Computed values

Within r²SCAN+rVV10//rev-vdW-DF2, the step in which adsorbed AlH3Cl and adsorbed RhCl2 react to give adsorbed AlH2Cl and adsorbed RhHCl2 on Al/Rh-terminated RhAl(110) (remark: this method puts whole depositions too far uphill) is found to have a reaction energy with each species adsorbed separately of -0.27 eV. Within RPBE//r²SCAN+rVV10, the reaction Mo(PhEt)2 → Mo(PhEt)* + PhEt* (Mo(PhEt)2 = bis(ethylbenzene)molybdenum) on clean (110) surface of molybdenum (1.12 nm² cell) (remark: r2SCAN+rVV10 missed its lab check on barriers; a higher saddle may lie on the way; a structure isn't fully relaxed; crowded by its periodic images; the saddle may be that of another motion) is found to have an E_TS − E(separated reactants) of 0.07 eV. the gas-phase dissociative ionization e⁻ + Pd(OAc)2 → Pd(OAc)⁺ + OAc + 2 e⁻ was studied in ωB97M-V//ωB97X-D3(BJ) (remark: not checked against measurements), where its 0 K thermochemical threshold energy equals 12.01 eV. O-deficient site (V_O) with 2 H added, close to the a-Al2O3/a-InGaZnO4 interface (0.4 Å into the amorphous Al2O3 from interface 2) was studied in HISS (remark: one site in one model; shallow levels aren't counted; the passivant doesn't stay bonded at the defect; includes a wider rearrangement of the stack), where its equilibrium charge state for E_F = E_VBM of a-InGaZnO4 equals 4 e and its most stable charge state when E_F lies at the CBM of a-InGaZnO4 equals 2 e. Within harmonic transition-state theory on rev-vdW-DF2, the reaction CoH* → Co* + H* on Al/Co-terminated CoAl(110) (remark: this method missed its lab check on barriers; the program warned about an electronic state) is found to have a common logarithm of the rate constant of the back reaction in s⁻¹ per site, at 300 °C and unit coverages of 9.5. Within PBEsol, the band of the bend of NH bonded to two Si (the highest in wavenumber of 3 such; one mode per cell) at the reacting site after the step N-H* + SiMe2(NMe2)2 → N-SiMe2(NMe2)* + HNMe2 on β-Si3N4(0001) with NH2 and NH coverages of 6.0 and 6.0 nm⁻² (1.5 nm² cell) (remark: such values missed their lab check in r2SCAN+rVV10; the product may have lower forms) is found to have a ν̃_harm of 1221 cm^-1. The etch step (*Si)(*SiH)2SiH + HBr(g) → (*Si)(*SiH)SiHBr + *SiH2 (HBr breaking the Si-Si chain bond) on slab of Si(110) whose top-layer atoms are each capped with one H (1.25 nm² cell) was studied in transition-state theory on HSE06-D3(BJ)//r²SCAN+rVV10 (remark: r2SCAN+rVV10 missed its lab check on barriers), where its log₁₀[r(1 Torr, 25 °C)/s⁻¹] for reaction from the gas phase (r per free site) equals -22.3, its log₁₀[r(1 Torr, 250 °C)/s⁻¹] for reaction from the gas phase (r per free site) equals -11.3, its log₁₀[r(1 Torr, 600 °C)/s⁻¹] for reaction from the gas phase (r per free site) equals -5.4, its log10(k/s⁻¹) for barrier crossing from the adsorbed state at 25 °C equals -15.9 and its log10(k/s⁻¹) for barrier crossing from the adsorbed state at 250 °C equals -3.9. Within r²SCAN+rVV10, atomic H adsorbed on fluorinated rutile TiO2(110), with 5.2 terminal F and 5.2 bridging F per nm² (coverage 0.87 per nm²) (remark: a self-trapped state could be lower; the gap nearly closes, so it's sensitive to the cell and method; the surface is metastable, as it has a lower form) is found to have a deformation energy of the surface of 2.05 eV, an interaction energy between the distorted adsorbate and distorted surface of -4.88 eV, a dispersion component of the adsorption energy from the nonlocal correlation functional of -0.01 eV, a zero-point vibrational energy difference upon adsorption of 0.27 eV and a highest harmonic wavenumber of the adsorbate of 2295 cm^-1. tetragonal P42/nmc ZrO2 with Ge substituting 6.25% of the cations (clamped to the polar phase's (111) plane at -3% biaxial strain, in its own lowest orientation, one quasi-random Zr30Ge2O64 cell) was studied in PBEsol (remark: the same calculation in r2SCAN+rVV10 missed its lab check; the tetragonal cell is distorted, and is tetragonal only on average), where its energy relative to the antipolar Pbca film equals -55.8 meV per formula unit. one Se atom on free-standing graphene with a six-atom hole (one ring) (where it lands) was studied in r²SCAN+rVV10, where its distance from the centre plane of the sheet equals 0.01 angstrom, its Bader charge on Se equals 0.38 e, its magnetic moment in the PAW sphere of Se equals 0.00 μB, its minimum guest-to-sheet selenium–carbon distance r_min equals 1.92 angstrom, its maximum atomic displacement Δr_max within the membrane equals 0.12 angstrom and its total magnetic moment equals 0.00 μB. rutile TiO2 with 4 interstitial H and 1 Ti vacancy in 16 formula units (lowest arrangement found, stress-free, space group C2/m, the ideal rutile cell's axes a ≤ b, single domain at 0 K and fixed strain) was studied in LDA (remark: the same calculation in r2SCAN+rVV10 missed its lab check; functionals disagree over twofold along one direction; functionals disagree on whether it's polar; undoped rutile TiO2 comes out much too soft), where its lowest principal static dielectric constant equals 100, its intermediate principal static relative permittivity equals 110 and its largest principal static dielectric constant equals 235. Within ωB97X-D3(BJ), the saddle point of the gas-phase SiCl3(CH2CH2CH3) + SiH(OSiH3)3 → SiHCl2(CH2CH2CH3) + SiCl(OSiH3)3 reaction (singlet path; second reactant: a molecular model of a hydride; surface modeled: silica) is found to have a bond-forming Si···Cl distance of 2.55 angstrom and a Mayer bond order of the forming Si-Cl bond of 0.43.